{"compound": "a-InGaZnO₄", "system": "O atom (bonded to 1 In, 2 Ga and 1 Zn at 1.86 to 2.17 Å), quenched structure 8, no defects", "method": "r2SCAN with semicore states", "remark": "such values missed their lab check; a learned potential made the glass", "¹⁷O quadrupolar coupling constant C_Q [MHz]": 2.71}